Computed values

* CaGeSe2 in P21/m: r2SCAN+rVV10 theoretical energy band gap 0.99 eV
* SrGa2SnO6 in #148: r²SCAN theoretical energy band gap 3.86 eV
* Ba3Pd4Al4 in Immm: r²SCAN theoretical energy band gap 0.00 eV
* NbMnNi2 in #123: r²SCAN theoretical energy band gap 0.00 eV